Calculated properties

Q: What does r2SCAN+DMFT at 600 K, paramagnetic give for BiRu2O7 (I212121)?
A: The largest unscreened (instantaneous) local moment along one axis within DMFT is 1.85 Bohr magnetons and the band gap of the paramagnetic state from DMFT is 0.0 eV.